Simulation summary

WTaO4 (space group P-42_1m)
functional: r2SCAN
computed band-gap energy: 0.00 eV

Ti3SeS2 (space group Cm), (010) surface, 8.2 Å film
functional: r2SCAN
computed band-gap energy: 0.00 eV

vacancy-ordered double perovskite PbCs2Cl6
functional: HSE06@PBE
computed band-gap energy: 2.56 eV

ZrS2 (space group P2_1/c), (0 1 0) slab, 9.5 Å thick
functional: PBE0@PBE
computed band-gap energy: 2.43 eV
expt.: bulk ZrS2 (phase not stated): band gap = 1.68 eV (indirect)

bcc In, (1 1 0) slab, 15.8 Å thick
functional: PBE
computed band-gap energy: 0.00 eV
expt.: bulk In (phase not stated): band gap = 0 eV (a metal, no gap)

Ga2AlB3N6 (space group Cm), (0 1 0) slab, 12.9 Å thick
functional: PBEsol
remark: doubtful: the cells may differ in a second way, such as a distortion that only some of them made, so their differences needn't come from the stated change
computed band-gap energy: 1.84 eV

Ni2PdPtGe4 (space group Pm)
functional: LDA
computed band-gap energy: 0.00 eV

zinc-blende HgSe, (1 1 0) slab, 10.9 Å thick
functional: PBEsol
computed band-gap energy: 0.29 eV
expt.: bulk HgSe (F-43m): band gap = 0.0 eV (zero-gap material)